Computed values

r²SCAN run on O diffusion along the symmetrical [11̄0] tilt boundary (Σ = 3, (111) boundary plane) in face-centred cubic Rh (remark: this method missed its lab check) finished: segregation energy from the energetically most favorable site in bulk rhodium (negative if exothermic) = -0.04 eV